* magnesium grain-boundary diffusion along the CSL Σ5 (310)[001] symmetric tilt boundary in face-centred cubic rhodium: RPBE (remark: the same calculation in r2SCAN missed its lab check; may depend on the cell's width) activation energy including any defect formation (along [001]) 1.73 eV, activation energy in the easiest direction minus the bulk's -1.58 eV, activation energy in the easiest direction minus the bulk's, plus the segregation energy -2.08 eV
* Pd diffusion in Cu (bulk): PBEsol (remark: the same calculation in r2SCAN missed its lab check) activation energy including any defect formation 2.21 eV
* F diffusion along the Σ13 (31-40)[0001] symmetric tilt grain boundary in hcp Ru: RPBE (remark: the same calculation in r2SCAN missed its lab check) activation energy including any defect formation (along [0001]) 1.18 eV, activation energy including any defect formation (along [5-720]) 1.83 eV, activation energy in the easiest direction minus the bulk's -0.77 eV, activation energy in the easiest direction minus the bulk's, plus the segregation energy -2.50 eV
* boundary diffusion of B along the Σ13 (431)[-111] symmetric tilt GB in body-centered cubic Mo: r2SCAN (remark: this method missed its lab check) activation energy including any defect formation (along [-111]) 0.85 eV, activation energy including any defect formation (along [2-57]) 2.70 eV, activation energy in the easiest direction minus the bulk's -0.44 eV, activation energy in the easiest direction minus the bulk's, plus the segregation energy -3.03 eV